First-principles data

When MnCo2 [I4/mcm] is calculated with MACE-MPA-0 (machine-learned potential), the elastic stiffness c11 is 181.3 GPa, the elastic stiffness c12 is 205.1 GPa, the elastic stiffness c13 is 148.8 GPa, the elastic stiffness c33 is 380.4 GPa and the elastic stiffness c44 is 80.11 GPa.

We ran MACE-MPA-0 (machine-learned potential) on NbSe [Cmcm] (in the VSe lattice) (remark: doubtful) and found that its elastic stiffness c11 is 120.8 GPa, its elastic stiffness c12 is 199.3 GPa, its elastic stiffness c13 is 256.4 GPa, its elastic stiffness c33 is 312.0 GPa and its elastic stiffness c44 is 141.8 GPa.

We ran PET-OMat-S (machine-learned potential) on NbV4Ti [F-43m] and found that its elastic stiffness c11 is 162.4 GPa, its elastic stiffness c12 is 143.4 GPa and its elastic stiffness c44 is 0.02 GPa.

When SmIn2O4Cl [P4/mmm] is calculated with SevenNet-l3i5 (machine-learned potential), the elastic stiffness c11 is 173.0 GPa, the elastic stiffness c12 is 57.00 GPa, the elastic stiffness c13 is 17.04 GPa, the elastic stiffness c33 is 74.15 GPa and the elastic stiffness c44 is -47.72 GPa.

When CdCo3Ca2 [R-3m] is calculated with DFT-PBEsol, the elastic stiffness c11 is 145.4 GPa, the elastic stiffness c12 is 73.66 GPa, the elastic stiffness c13 is 50.39 GPa, the elastic stiffness c33 is 127.3 GPa, the elastic stiffness c44 is 29.55 GPa and the VRH Poisson's ratio is 0.320.

We ran PET-OMat-S (machine-learned potential) on Sn2CdZnSe4 [I-42m] and found that its elastic stiffness c11 is 38.64 GPa, its elastic stiffness c12 is 33.94 GPa, its elastic stiffness c13 is 37.56 GPa, its elastic stiffness c33 is 54.78 GPa and its elastic stiffness c44 is -33.64 GPa.

When GaZn3Ni4Ba2 [P-4m2] is calculated with SevenNet-0 (machine-learned potential), the elastic stiffness c11 is 91.41 GPa, the elastic stiffness c12 is 37.10 GPa, the elastic stiffness c13 is 51.99 GPa, the elastic stiffness c33 is 79.15 GPa and the elastic stiffness c44 is -95.25 GPa.

We ran PET-OMat-S (machine-learned potential) on NiPtFeMn [P4mm] (remark: not the ground state) and found that its elastic stiffness c11 is 123.4 GPa, its elastic stiffness c12 is 216.2 GPa, its elastic stiffness c13 is 128.2 GPa, its elastic stiffness c33 is 204.2 GPa and its elastic stiffness c44 is 84.65 GPa.